Relaxed structures from a DFT study of Co on Ga's site at the perfect basal screw dislocation in GaN (P63mc)

They can include metastable forms and reference structures, such as a clean host or a free molecule. Learned potentials proposed many of the starting structures, and made any amorphous part.

The defect in the perfect supercell (CoGa287N288, charge -2, net moment 2.9 μB), relaxed in r2SCAN:
576
Lattice="16.5425 -15.5511 0 16.5425 15.5511 0 0 0 12.7345" pbc="T T T"
N 18.381 -13.535 0
Ga 14.711 -12.97 0
N 14.703 -11.01 0
N 20.229 -10.999 0
Ga 12.868 -10.375 0
Ga 18.381 -10.389 0
N 12.864 -8.419 0
N 18.381 -8.423 0
N 23.897 -8.419 0
Ga 9.188 -7.78 0
Ga 14.703 -7.782 0
Ga 20.218 -7.787 0
N 9.189 -5.827 0
N 14.703 -5.827 0
N 20.219 -5.83 0
N 25.735 -5.828 0
Ga 7.348 -5.186 0
Ga 12.865 -5.19 0
Ga 18.381 -5.194 0
Ga 23.897 -5.19 0
N 7.351 -3.235 0
N 12.866 -3.236 0
N 18.381 -3.238 0
N 23.895 -3.236 0
N 29.408 -3.236 0
Ga 3.676 -2.577 0
Ga 9.186 -2.596 0
Ga 14.704 -2.6 0
Ga 20.219 -2.6 0
Ga 25.735 -2.597 0
N 3.737 -0.663 0
N 9.193 -0.643 0
N 14.705 -0.646 0
N 20.218 -0.646 0
N 25.731 -0.644 0
N 31.243 -0.643 0
Co 1.839 -0.005 0
Ga 7.347 -0.008 0
Ga 12.866 -0.006 0
Ga 18.38 -0.008 0
Ga 23.895 -0.006 0
Ga 29.415 -0.006 0
N 7.355 1.948 0
N 12.867 1.947 0
N 18.38 1.945 0
N 23.893 1.947 0
N 29.407 1.949 0
Ga 3.66 2.58 0
Ga 9.188 2.585 0
Ga 14.705 2.585 0
Ga 20.218 2.585 0
Ga 25.733 2.586 0
N 9.193 4.54 0
N 14.705 4.538 0
N 20.218 4.537 0
N 25.731 4.539 0
Ga 7.352 5.176 0
Ga 12.867 5.178 0
Ga 18.38 5.177 0
Ga 23.894 5.178 0
N 12.867 7.13 0
N 18.38 7.127 0
N 23.893 7.13 0
Ga 9.192 7.77 0
Ga 14.706 7.77 0
Ga 20.217 7.771 0
N 14.705 9.718 0
N 20.218 9.719 0
Ga 12.87 10.364 0
Ga 18.381 10.372 0
N 18.381 12.313 0
Ga 14.71 12.958 0
N 15.62 -13.601 1.594
Ga 17.47 -12.971 1.578
N 11.945 -11.01 1.592
N 17.456 -10.999 1.6
Ga 15.624 -10.375 1.593
Ga 21.138 -10.375 1.591
N 10.107 -8.419 1.592
N 15.62 -8.417 1.592
N 21.14 -8.417 1.594
Ga 11.946 -7.782 1.592
Ga 17.462 -7.788 1.591
Ga 22.977 -7.782 1.592
N 6.433 -5.83 1.592
N 11.946 -5.828 1.592
N 17.461 -5.83 1.592
N 22.977 -5.827 1.592
Ga 10.107 -5.188 1.592
Ga 15.623 -5.192 1.592
Ga 21.138 -5.192 1.591
Ga 26.655 -5.188 1.592
N 4.597 -3.244 1.596
N 10.108 -3.236 1.592
N 15.623 -3.238 1.592
N 21.138 -3.238 1.592
N 26.652 -3.236 1.592
Ga 6.427 -2.592 1.592
Ga 11.945 -2.598 1.592
Ga 17.461 -2.6 1.592
Ga 22.976 -2.599 1.592
Ga 28.493 -2.595 1.592
N 0.889 -0.663 1.642
N 6.447 -0.642 1.601
N 11.949 -0.644 1.592
N 17.462 -0.646 1.592
N 22.975 -0.645 1.592
N 28.486 -0.643 1.592
Ga 4.588 -0.01 1.578
Ga 10.108 -0.006 1.592
Ga 15.623 -0.008 1.592
Ga 21.137 -0.008 1.592
Ga 26.653 -0.005 1.592
Ga 32.182 -0.01 1.593
N 10.111 1.948 1.592
N 15.624 1.946 1.592
N 21.137 1.946 1.592
N 26.65 1.948 1.592
N 4.599 1.951 1.593
Ga 6.429 2.583 1.591
Ga 11.947 2.586 1.592
Ga 17.462 2.585 1.592
Ga 22.975 2.585 1.592
Ga 28.491 2.586 1.591
N 6.437 4.541 1.593
N 11.949 4.539 1.592
N 17.462 4.536 1.592
N 22.975 4.538 1.592
Ga 10.11 5.178 1.592
Ga 15.624 5.178 1.592
Ga 21.137 5.178 1.592
Ga 26.651 5.178 1.592
N 10.111 7.132 1.592
N 15.624 7.128 1.592
N 21.137 7.128 1.592
Ga 11.95 7.771 1.592
Ga 17.462 7.771 1.591
Ga 22.974 7.771 1.592
N 11.949 9.723 1.592
N 17.462 9.719 1.592
Ga 15.626 10.364 1.591
Ga 21.135 10.364 1.592
N 15.619 12.307 1.591
Ga 17.462 12.974 1.592
N 18.38 -13.6 3.186
Ga 14.707 -12.968 3.181
N 14.701 -11.01 3.185
N 20.22 -11.01 3.184
Ga 12.866 -10.374 3.184
Ga 18.379 -10.375 3.183
N 12.864 -8.419 3.184
N 18.382 -8.417 3.186
N 23.897 -8.419 3.184
Ga 9.188 -7.78 3.184
Ga 14.703 -7.783 3.184
Ga 20.219 -7.783 3.184
N 9.189 -5.828 3.184
N 14.703 -5.828 3.184
N 20.219 -5.827 3.184
N 25.735 -5.827 3.184
Ga 7.349 -5.187 3.183
Ga 12.865 -5.19 3.184
Ga 18.38 -5.193 3.183
Ga 23.896 -5.19 3.184
N 7.353 -3.236 3.184
N 12.866 -3.236 3.184
N 18.38 -3.238 3.184
N 23.895 -3.236 3.184
N 29.408 -3.236 3.184
Ga 3.673 -2.593 3.18
Ga 9.188 -2.596 3.184
Ga 14.704 -2.599 3.184
Ga 20.219 -2.6 3.184
Ga 25.734 -2.597 3.184
N 3.679 -0.643 3.186
N 9.196 -0.643 3.186
N 14.705 -0.645 3.184
N 20.218 -0.646 3.184
N 25.731 -0.644 3.184
N 31.233 -0.642 3.19
Ga 1.829 -0.01 3.169
Ga 7.354 -0.004 3.185
Ga 12.866 -0.006 3.184
Ga 18.38 -0.008 3.184
Ga 23.894 -0.006 3.184
Ga 29.408 -0.005 3.185
N 12.868 1.947 3.184
N 18.38 1.945 3.184
N 23.893 1.947 3.184
N 7.356 1.95 3.185
N 29.405 1.95 3.185
Ga 3.673 2.581 3.178
Ga 9.19 2.587 3.184
Ga 14.705 2.585 3.184
Ga 20.218 2.585 3.184
Ga 25.733 2.586 3.184
N 9.193 4.541 3.184
N 14.706 4.538 3.184
N 20.218 4.537 3.184
N 25.731 4.54 3.184
Ga 7.353 5.177 3.184
Ga 12.868 5.178 3.184
Ga 18.38 5.178 3.184
Ga 23.894 5.178 3.184
N 12.868 7.131 3.184
N 18.38 7.128 3.184
N 23.893 7.13 3.184
Ga 9.192 7.77 3.184
Ga 14.706 7.771 3.184
Ga 20.218 7.77 3.184
N 14.705 9.721 3.185
N 20.219 9.718 3.185
Ga 12.87 10.364 3.184
Ga 18.381 10.365 3.183
N 18.383 12.307 3.187
Ga 14.708 12.96 3.18
N 15.622 -13.602 4.776
Ga 17.464 -12.968 4.772
N 11.944 -11.01 4.776
N 17.461 -11.01 4.777
Ga 15.624 -10.376 4.775
Ga 21.137 -10.376 4.774
N 10.107 -8.419 4.776
N 15.622 -8.419 4.776
N 21.139 -8.419 4.776
Ga 11.946 -7.782 4.776
Ga 17.462 -7.783 4.776
Ga 22.977 -7.783 4.776
N 6.432 -5.828 4.776
N 11.946 -5.828 4.776
N 17.461 -5.828 4.776
N 22.977 -5.828 4.776
Ga 10.107 -5.189 4.776
Ga 15.623 -5.191 4.776
Ga 21.138 -5.191 4.776
Ga 26.654 -5.188 4.776
N 4.596 -3.236 4.776
N 10.11 -3.236 4.776
N 15.623 -3.237 4.776
N 21.138 -3.237 4.776
N 26.652 -3.236 4.776
Ga 6.431 -2.595 4.775
Ga 11.946 -2.598 4.776
Ga 17.462 -2.6 4.775
Ga 22.976 -2.598 4.775
Ga 28.492 -2.595 4.775
N 0.921 -0.641 4.785
N 6.436 -0.642 4.777
N 11.95 -0.644 4.776
N 17.462 -0.646 4.776
N 22.974 -0.645 4.775
N 28.484 -0.643 4.778
Ga 4.592 -0.005 4.771
Ga 10.111 -0.005 4.777
Ga 15.624 -0.007 4.775
Ga 21.137 -0.007 4.775
Ga 26.651 -0.005 4.776
Ga 32.169 -0.008 4.772
N 10.112 1.949 4.776
N 15.624 1.946 4.775
N 21.137 1.946 4.775
N 26.649 1.949 4.776
N 4.597 1.95 4.776
Ga 6.432 2.586 4.775
Ga 11.948 2.587 4.776
Ga 17.462 2.585 4.775
Ga 22.975 2.586 4.775
Ga 28.49 2.586 4.776
N 6.435 4.541 4.776
N 11.95 4.54 4.776
N 17.462 4.537 4.776
N 22.974 4.538 4.776
Ga 10.111 5.179 4.776
Ga 15.624 5.178 4.776
Ga 21.137 5.178 4.776
Ga 26.651 5.178 4.776
N 10.112 7.132 4.776
N 15.624 7.129 4.776
N 21.137 7.129 4.776
Ga 11.95 7.771 4.776
Ga 17.462 7.771 4.775
Ga 22.974 7.772 4.775
N 11.949 9.724 4.776
N 17.462 9.721 4.776
Ga 15.626 10.366 4.775
Ga 21.135 10.365 4.775
N 15.624 12.316 4.775
Ga 17.466 12.961 4.772
N 18.381 -13.599 6.367
Ga 14.707 -12.968 6.367
N 14.702 -11.011 6.367
N 20.22 -11.01 6.367
Ga 12.866 -10.374 6.367
Ga 18.38 -10.376 6.367
N 12.865 -8.419 6.367
N 18.381 -8.419 6.367
N 23.897 -8.419 6.367
Ga 9.188 -7.78 6.367
Ga 14.704 -7.783 6.367
Ga 20.219 -7.784 6.367
N 9.189 -5.827 6.367
N 14.703 -5.828 6.367
N 20.219 -5.828 6.367
N 25.734 -5.827 6.367
Ga 7.349 -5.187 6.367
Ga 12.865 -5.19 6.367
Ga 18.381 -5.192 6.367
Ga 23.896 -5.19 6.367
N 7.353 -3.235 6.367
N 12.866 -3.236 6.367
N 18.381 -3.237 6.367
N 23.895 -3.236 6.367
N 29.41 -3.235 6.367
Ga 3.675 -2.593 6.367
Ga 9.188 -2.596 6.367
Ga 14.704 -2.599 6.367
Ga 20.219 -2.599 6.367
Ga 25.734 -2.597 6.367
N 3.68 -0.642 6.367
N 9.192 -0.643 6.367
N 14.706 -0.645 6.367
N 20.218 -0.646 6.367
N 25.729 -0.644 6.367
N 31.245 -0.642 6.367
Ga 1.838 -0.004 6.367
Ga 7.351 -0.005 6.367
Ga 12.868 -0.006 6.367
Ga 18.38 -0.008 6.367
Ga 23.893 -0.006 6.367
Ga 29.41 -0.006 6.367
N 7.354 1.95 6.367
N 12.868 1.947 6.367
N 18.38 1.945 6.367
N 23.893 1.947 6.367
N 29.407 1.949 6.367
Ga 3.676 2.585 6.367
Ga 9.19 2.587 6.367
Ga 14.705 2.586 6.367
Ga 20.218 2.585 6.367
Ga 25.732 2.587 6.367
N 9.192 4.541 6.367
N 14.706 4.538 6.367
N 20.218 4.537 6.367
N 25.73 4.54 6.367
Ga 7.352 5.177 6.367
Ga 12.868 5.179 6.367
Ga 18.381 5.178 6.367
Ga 23.893 5.179 6.367
N 12.868 7.132 6.367
N 18.381 7.129 6.367
N 23.893 7.131 6.367
Ga 9.192 7.77 6.367
Ga 14.707 7.772 6.367
Ga 20.218 7.772 6.367
N 14.706 9.724 6.367
N 20.218 9.722 6.367
Ga 12.87 10.365 6.367
Ga 18.38 10.366 6.367
N 18.381 12.315 6.367
Ga 14.709 12.958 6.367
N 0.921 -0.641 7.95
N 15.622 -13.602 7.959
Ga 17.464 -12.968 7.963
N 11.944 -11.01 7.959
N 17.461 -11.01 7.958
Ga 15.624 -10.376 7.96
Ga 21.137 -10.376 7.961
N 10.107 -8.419 7.959
N 15.622 -8.419 7.959
N 21.139 -8.419 7.959
Ga 11.946 -7.782 7.959
Ga 17.462 -7.783 7.959
Ga 22.977 -7.783 7.959
N 6.432 -5.828 7.959
N 11.946 -5.828 7.959
N 17.461 -5.828 7.959
N 22.977 -5.828 7.959
Ga 10.107 -5.189 7.959
Ga 15.623 -5.191 7.959
Ga 21.138 -5.191 7.959
Ga 26.654 -5.188 7.959
N 4.596 -3.236 7.958
N 10.11 -3.236 7.959
N 15.623 -3.237 7.959
N 21.138 -3.237 7.959
N 26.652 -3.236 7.959
Ga 6.431 -2.595 7.96
Ga 11.946 -2.598 7.959
Ga 17.462 -2.6 7.959
Ga 22.976 -2.598 7.959
Ga 28.492 -2.595 7.96
N 6.436 -0.642 7.958
N 11.95 -0.644 7.958
N 17.462 -0.646 7.959
N 22.974 -0.645 7.96
N 28.484 -0.643 7.957
Ga 4.592 -0.005 7.964
Ga 10.111 -0.005 7.958
Ga 15.624 -0.007 7.959
Ga 21.137 -0.007 7.96
Ga 26.651 -0.005 7.958
Ga 32.169 -0.008 7.963
N 10.112 1.949 7.958
N 15.624 1.946 7.959
N 21.137 1.946 7.959
N 26.649 1.949 7.959
N 4.597 1.95 7.959
Ga 6.432 2.586 7.96
Ga 11.948 2.587 7.959
Ga 17.462 2.585 7.959
Ga 22.975 2.586 7.959
Ga 28.49 2.586 7.959
N 6.435 4.541 7.959
N 11.95 4.54 7.959
N 17.462 4.537 7.959
N 22.974 4.538 7.959
Ga 10.111 5.179 7.959
Ga 15.624 5.178 7.959
Ga 21.137 5.178 7.959
Ga 26.651 5.178 7.959
N 10.112 7.132 7.959
N 15.624 7.129 7.959
N 21.137 7.129 7.959
Ga 11.95 7.771 7.959
Ga 17.462 7.771 7.959
Ga 22.974 7.772 7.959
N 11.949 9.724 7.959
N 17.462 9.721 7.959
Ga 15.626 10.366 7.96
Ga 21.135 10.365 7.96
N 15.624 12.316 7.96
Ga 17.466 12.961 7.963
N 18.38 -13.6 9.549
N 14.701 -11.01 9.55
N 18.382 -8.417 9.549
N 3.679 -0.643 9.549
N 9.196 -0.643 9.548
N 31.233 -0.642 9.545
Ga 7.354 -0.004 9.55
Ga 29.408 -0.005 9.55
N 7.356 1.95 9.55
N 29.405 1.95 9.55
N 18.383 12.307 9.548
Ga 14.707 -12.968 9.554
N 20.22 -11.01 9.551
Ga 12.866 -10.374 9.551
Ga 18.379 -10.375 9.552
N 12.864 -8.419 9.551
N 23.897 -8.419 9.55
Ga 9.188 -7.78 9.551
Ga 14.703 -7.783 9.551
Ga 20.219 -7.783 9.551
N 9.189 -5.828 9.551
N 14.703 -5.828 9.551
N 20.219 -5.827 9.551
N 25.735 -5.827 9.551
Ga 7.349 -5.187 9.552
Ga 12.865 -5.19 9.551
Ga 18.38 -5.193 9.552
Ga 23.896 -5.19 9.551
N 7.353 -3.236 9.55
N 12.866 -3.236 9.551
N 18.38 -3.238 9.551
N 23.895 -3.236 9.551
N 29.408 -3.236 9.55
Ga 3.673 -2.593 9.555
Ga 9.188 -2.596 9.551
Ga 14.704 -2.599 9.551
Ga 20.219 -2.6 9.551
Ga 25.734 -2.597 9.551
N 14.705 -0.645 9.551
N 20.218 -0.646 9.551
N 25.731 -0.644 9.551
Ga 1.829 -0.009 9.566
Ga 12.866 -0.006 9.551
Ga 18.38 -0.008 9.551
Ga 23.894 -0.006 9.551
N 12.868 1.947 9.551
N 18.38 1.945 9.551
N 23.893 1.947 9.551
Ga 3.673 2.581 9.556
Ga 9.19 2.587 9.551
Ga 14.705 2.585 9.551
Ga 20.218 2.585 9.551
Ga 25.733 2.586 9.551
N 9.193 4.541 9.55
N 14.706 4.538 9.551
N 20.218 4.537 9.551
N 25.731 4.54 9.551
Ga 7.353 5.177 9.551
Ga 12.868 5.178 9.551
Ga 18.38 5.178 9.551
Ga 23.894 5.178 9.551
N 12.868 7.131 9.551
N 18.38 7.128 9.551
N 23.893 7.131 9.551
Ga 9.192 7.77 9.551
Ga 14.706 7.771 9.551
Ga 20.218 7.77 9.551
N 14.705 9.721 9.55
N 20.219 9.718 9.55
Ga 12.87 10.364 9.551
Ga 18.381 10.365 9.552
Ga 14.708 12.96 9.555
N 15.62 -13.601 11.14
N 11.945 -11.01 11.143
N 17.456 -10.999 11.135
Ga 15.624 -10.375 11.142
Ga 21.138 -10.375 11.144
N 10.107 -8.419 11.143
N 15.62 -8.417 11.143
N 21.14 -8.417 11.141
Ga 11.946 -7.782 11.143
Ga 17.462 -7.788 11.144
Ga 22.977 -7.782 11.143
N 6.433 -5.83 11.143
N 11.946 -5.828 11.143
N 17.461 -5.83 11.143
N 22.977 -5.827 11.143
Ga 10.107 -5.188 11.143
Ga 15.623 -5.192 11.143
Ga 21.138 -5.192 11.143
Ga 26.655 -5.188 11.143
N 4.597 -3.244 11.139
N 10.108 -3.236 11.143
N 15.623 -3.238 11.143
N 21.138 -3.238 11.143
N 26.652 -3.236 11.143
Ga 6.427 -2.592 11.143
Ga 11.945 -2.598 11.143
Ga 17.461 -2.6 11.143
Ga 22.976 -2.599 11.143
Ga 28.493 -2.595 11.143
N 0.889 -0.663 11.093
N 6.447 -0.642 11.134
N 11.949 -0.644 11.143
N 17.462 -0.646 11.143
N 22.975 -0.645 11.143
N 28.486 -0.643 11.143
Ga 10.108 -0.006 11.143
Ga 15.623 -0.008 11.143
Ga 21.137 -0.008 11.143
Ga 26.653 -0.005 11.143
Ga 32.182 -0.01 11.142
N 10.111 1.948 11.143
N 15.624 1.946 11.143
N 21.137 1.946 11.143
N 26.65 1.948 11.143
N 4.599 1.951 11.142
Ga 6.429 2.583 11.143
Ga 11.947 2.586 11.143
Ga 17.462 2.585 11.143
Ga 22.975 2.585 11.143
Ga 28.491 2.586 11.143
N 6.437 4.541 11.142
N 11.949 4.539 11.143
N 17.462 4.536 11.143
N 22.975 4.538 11.143
Ga 10.11 5.178 11.143
Ga 15.624 5.178 11.143
Ga 21.137 5.178 11.143
Ga 26.651 5.178 11.143
N 10.111 7.132 11.143
N 15.624 7.128 11.143
N 21.137 7.128 11.143
Ga 11.95 7.771 11.143
Ga 17.462 7.771 11.143
Ga 22.974 7.771 11.143
N 11.949 9.723 11.143
N 17.462 9.719 11.143
Ga 15.626 10.364 11.144
Ga 21.135 10.364 11.143
N 15.619 12.307 11.143
Ga 17.462 12.974 11.143
Ga 17.47 -12.971 11.157
Ga 4.588 -0.01 11.157
